Computed values

## a free-standing (111) film of 5 cation layers cut from polar orthorhombic (Pca21) HfO2, polar axis c, in-plane lattice relaxed, with areas as cut, bare
one-shot HSE06 on r2SCAN+rVV10 orbitals and geometries results
remark: not checked against measurements; includes the effect of the field from its faces' net charge
surface excess energy per unit area relative to the parent crystal, averaged over both sides: 1.328 J/m²
energy with respect to the bulk monoclinic (P21/c) phase: 444.3 meV per cation